First-principles data

Compound & Symmetry & Case & Method & Remark & Result \\
\hline
PtAl2 & Fm-3m & interstitial C, most stable site, C next to 1 Pt and 4 Al, host Pt displaced off the lattice sites, C taken from CH4 with release of H2 & r²SCAN & not checked against measurements; a lower, broken-up form of the interstitial isn't counted & energy of solution ΔE_sol (ZPE not included) 4.07 eV; ZPE-corrected solution energy 3.51 eV \\
an extra Ga atom in hydrogenated amorphous silicon, with 10% H & - & charge +1, Fermi level at mid-gap, mean over cells' lowest sites & DD-PBE0 on r²SCAN geometries & not checked against measurements; a learned potential made the glass & solution energy (atomic Ga reference) -2.55 eV \\
Mo (molybdenum) & Im-3m & lithium at a substitutional site & optB86b-vdW on r²SCAN geometries & not checked against measurements & Li defect formation energy (reference: elemental bulk Li) 1.11 eV \\
Co atom inserted into amorphous SiO2 & - & charge -1, Fermi level at mid-gap, mean over cells' lowest sites & PBEsol on r²SCAN geometries & not checked against measurements; a learned potential made the glass & solution energy with respect to elemental bulk Co 5.53 eV; solution energy (atomic Co reference) -0.29 eV \\
W (tungsten) & Im-3m & S at a vacancy trap site, S next to 9 W, including the vacancy's formation, S taken from S2 gas & RPBE on rescaled r²SCAN geometries & not checked against measurements & energy of solution ΔE_sol (ZPE not included) 2.02 eV; solution energy including r2SCAN zero-point energy 2.03 eV \\
NiSi & Pnma & Pd on Si's site & RPBE on r²SCAN geometries & not checked against measurements; may not be converged with the cell's size & solution energy of Pd relative to bulk Pd and bulk Si 1.02 eV \\
Si2N2O (amorphous) & - & one triplet O2 molecule, at one cell's lowest site, centred 3.23 Å from the nearest atom of the undisturbed glass, closest contact O to O 3.07 Å & rev-vdW-DF2 on r²SCAN+rVV10 geometries & not checked against measurements; a learned potential made the glass; the search can miss sites where the gas takes an electron or reacts & energy of solution from the gas phase (negative if energetically favourable) -0.32 eV \\
Os & P63/mmc & interstitial H, most stable site, H next to 6 Os, H taken from H2 gas & r²SCAN+rVV10 on rescaled r²SCAN geometries & - & energy of solution ΔE_sol (ZPE not included) 0.90 eV; solution energy including r2SCAN zero-point energy 0.93 eV \\
a-SiCN:H (21 at.% H, Si46N32C26H28) & - & one Cl2 molecule, at one cell's lowest site, centred 1.98 Å from the nearest atom of the undisturbed glass, closest contact Cl to H 2.28 Å & r²SCAN on r²SCAN+rVV10 geometries & not checked against measurements; the glass is a bond-switching model; for the intact gas, which may also react with the glass & energy of solution from the gas phase (negative if energetically favourable) 0.03 eV \\
Sc atom inserted into amorphous SiO2 & - & charge 0, mean over cells' lowest sites & PBEsol on r²SCAN geometries & not checked against measurements; a learned potential made the glass & solution energy with respect to elemental bulk Sc 0.62 eV; solution energy (atomic Sc reference) -3.91 eV \\
RuAl (ruthenium aluminide) & Pm-3m & cobalt at the ruthenium position, rich limits set by the pure elements or spontaneous vacancies, ignoring other compounds & PBEsol on r²SCAN geometries & not checked against measurements & dissolution energy of Co from bulk Co (Ru-rich) 0.09 eV; dissolution energy of Co from bulk Co (Al-rich) -1.16 eV \\
Rh (rhodium) & Fm-3m & chlorine at an interstitial site, most stable site, Cl next to 6 Rh, Cl taken from Cl2 gas & r²SCAN+rVV10 on rescaled r²SCAN geometries & not checked against measurements; the small cell strains the interstitial, raising its energy & energy of solution ΔE_sol (ZPE not included) 5.25 eV; solution energy including r2SCAN zero-point energy 5.31 eV \\
porous organosilicate glass (SiCOH) with a CH3:Si ratio of 2:3 (Si27C18O45H54 model) & - & one HCl molecule, at one cell's lowest site, centred 3.01 Å from the nearest atom of the undisturbed glass, closest contact H to O 1.78 Å & PBE0-D3(BJ) on r²SCAN+rVV10 geometries & not checked against measurements; the glass is a bond-switching model & energy of solution from the gas phase (negative if energetically favourable) -0.44 eV \\
TiAl (titanium aluminide) & P4/mmm & bound N–vacancy pair, with the vacancy on the Al site,, N next to 1 Al and 4 Ti, including the vacancy's formation, N taken from N2 gas, removed Al referred to the pure element & RPBE on rescaled r²SCAN geometries & not checked against measurements; run without spin, though r2SCAN would give the crystal moments & energy of solution ΔE_sol (ZPE not included) 0.30 eV; solution energy including r2SCAN zero-point energy 0.32 eV \\
K atom inserted into amorphous In2O3 & - & charge +1, Fermi level at mid-gap, mean over cells' lowest sites & r²SCAN+rVV10 on r²SCAN geometries & not checked against measurements; a learned potential made the glass & solution energy with respect to elemental bulk K -1.88 eV; solution energy (atomic K reference) -2.80 eV \\
Na atom inserted into amorphous Ta4N5 & - & relaxed from the largest voids, mean over sites & PBEsol on r²SCAN geometries & not checked against measurements; a learned potential made the glass; the glass settled further at some sites & solution energy with respect to elemental bulk Na 0.03 eV \\
interstitial Mo solute atom in amorphous Si:H with c_H = 10 at.% & - & charge 0, mean over cells' lowest sites & HSE06 on r²SCAN geometries & not checked against measurements; a learned potential made the glass; the glass settled further in some cells & solution energy (atomic Mo reference) -4.84 eV \\
W atom inserted into amorphous Ta4N & - & relaxed from the largest voids, mean over sites & PBEsol on r²SCAN geometries & not checked against measurements; a learned potential made the glass & solution energy with respect to elemental bulk W 0.68 eV \\
an extra La atom in amorphous Si3N4 & - & charge +1, Fermi level at mid-gap, mean over cells' lowest sites & r²SCAN & not checked against measurements; a learned potential made the glass; the guest binds to a flaw of the glass in some cells & solution energy with respect to elemental bulk La -2.12 eV; solution energy (atomic La reference) -6.04 eV \\
Ru atom inserted into amorphous Ru50Ta50 & - & relaxed from the largest voids, mean over sites & r²SCAN & not checked against measurements; a learned potential made the glass & solution energy with respect to elemental bulk Ru 0.32 eV; saddle-point solution energy of the lowest-barrier hop vs. bulk Ru 1.42 eV \\
HfN (hafnium nitride) & Fm-3m & molybdenum at an interstitial site & r²SCAN & not checked against measurements & Mo defect formation energy (reference: elemental bulk Mo) 10.55 eV \\
SiOCN (amorphous, 11 at% H, model formula Si40O40N18C10H14) & - & one HF molecule, at one cell's lowest site, centred 2.18 Å from the nearest atom of the undisturbed glass, closest contact H to O 1.50 Å & r²SCAN on r²SCAN+rVV10 geometries & not checked against measurements; the glass is a bond-switching model; for the intact gas, which may also react with the glass & energy of solution from the gas phase (negative if energetically favourable) -0.63 eV \\
Ag (silver) & Fm-3m & oxygen at an interstitial site, most stable site, O next to 6 Ag, O taken from O2 gas & RPBE on rescaled r²SCAN geometries & the same calculation in r2SCAN missed its lab check on heats of solution & energy of solution ΔE_sol (ZPE not included) 0.50 eV; solution energy including r2SCAN zero-point energy 0.51 eV \\
an extra Ir atom in amorphous HfSiO4 & - & charge 0, mean over cells' lowest sites & r²SCAN & not checked against measurements; a learned potential made the glass & solution energy with respect to elemental bulk Ir 3.63 eV; solution energy (atomic Ir reference) -3.48 eV \\
a-SiO2 (normal density, bond-switching model) & - & one NH3 molecule, at one cell's lowest site, centred 2.36 Å from the nearest atom of the undisturbed glass, closest contact N to Si 2.00 Å & r²SCAN on r²SCAN+rVV10 geometries & not checked against measurements; the glass is a bond-switching model & energy of solution from the gas phase (negative if energetically favourable) -0.57 eV \\
extra Co atom in porous organosilicate glass (SiCOH) with two methyl groups to three Si & - & charge +2, Fermi level at mid-gap, mean over cells' lowest sites & r²SCAN+rVV10 on r²SCAN geometries & not checked against measurements; the glass is a bond-switching model & solution energy with respect to elemental bulk Co 4.60 eV; solution energy (atomic Co reference) -0.29 eV \\
fluorinated silica glass (SiOF) at 7 at.% F (simulated as Si36F8O68) & - & one triplet O2 molecule, at one cell's lowest site, centred 3.02 Å from the nearest atom of the undisturbed glass, closest contact O to F 2.91 Å & rev-vdW-DF2 on r²SCAN+rVV10 geometries & not checked against measurements; the glass is a bond-switching model; the search can miss sites where the gas takes an electron or reacts & energy of solution from the gas phase (negative if energetically favourable) -0.27 eV \\
an extra Ir atom in organosilicate glass (SiCOH) with two methyl groups to three Si & - & charge +1, Fermi level at mid-gap, mean over cells' lowest sites & r²SCAN & not checked against measurements; the glass is a bond-switching model & solution energy with respect to elemental bulk Ir 4.38 eV; solution energy (atomic Ir reference) -2.72 eV \\
AlN (amorphous) & - & one Ne atom, at one cell's lowest site, centred 1.57 Å from the nearest atom of the undisturbed glass, closest contact Ne to Al 2.26 Å & PBE0-D3(BJ) on r²SCAN+rVV10 geometries & not checked against measurements; a learned potential made the glass; bonds of the glass change; counted from a lower form of the glass & energy of solution from the gas phase (negative if energetically favourable) 1.33 eV \\
CuAl2 (copper dialuminide) & I4/mcm & zirconium at the aluminum position, rich limits set by the pure elements or spontaneous vacancies, ignoring other compounds & r²SCAN & not checked against measurements & dissolution energy of Zr from bulk Zr (Cu-rich) -0.96 eV; dissolution energy of Zr from bulk Zr (Al-rich) -0.72 eV \\
organosilicate glass (SiCOH) with CH3/Si = 1/3 (Si30C10O55H30 model) & - & one CO2 molecule, at one cell's lowest site, centred 3.04 Å from the nearest atom of the undisturbed glass, closest contact O to H 2.82 Å & r²SCAN on r²SCAN+rVV10 geometries & not checked against measurements; the glass is a bond-switching model & energy of solution from the gas phase (negative if energetically favourable) -0.20 eV \\
single interstitial Ca atom in a-SiBCN:H with 8% H & - & charge +2, Fermi level at mid-gap, mean over cells' lowest sites & r²SCAN & not checked against measurements; the glass is a bond-switching model; the guest binds to a flaw of the glass in some cells; the glass settled further in some cells & solution energy with respect to elemental bulk Ca -1.64 eV; solution energy (atomic Ca reference) -3.74 eV \\